Simulation summary

- (110)-oriented O$_{4}$RhScZn surface (space group Imma), outermost layer a half layer of Zn, subsurface 2 O: r2SCAN outer atoms move out from slab middle (Zn) -0.90 Å
- (010)-oriented M'-type O$_{4}$TaTm surface, outermost layer 2 O, subsurface Tm: r2SCAN outer atoms move out from slab middle (O) -0.01 Å
- (010)-oriented NiPdSi$_{2}$ surface (space group Pmc2$_{1}$), outermost layer Pd, subsurface Si: r2SCAN outer atoms move out from slab middle (Pd) -0.21 Å
- (210)-oriented orthorhombic GeMnNi surface, outermost layer Ge, subsurface Mn: r2SCAN outer atoms move out from slab middle (Ge) 0.13 Å
- (10$\bar{1}$1)-oriented Ag$_{2}$AlGaO$_{4}$ surface (space group P$\bar{3}$m1), outermost layer a half layer of Ga, subsurface O: r2SCAN outer atoms move out from slab middle (Ga) -0.35 Å
- (10$\bar{1}$0)-oriented NiS$_{6}$Ta$_{3}$ surface (space group P6$_{3}$22), outermost layer a half layer of Ta$_{2}$S$_{4}$, subsurface NiTa$_{2}$S$_{4}$: r2SCAN outer atoms move out from slab middle (Ta) -0.32 Å
- (101)-oriented CuIrS$_{4}$Sn surface (space group Imma), outermost layer a half layer of Sn, subsurface Cu: r2SCAN outer atoms move out from slab middle (Sn) 0.19 Å
- (0001)-oriented SSb surface (space group P$\bar{3}$m1), outermost layer S, subsurface Sb, S, Sb, S and Sb: r²SCAN+rVV10 outer atoms move out from slab middle (S) 0.00 Å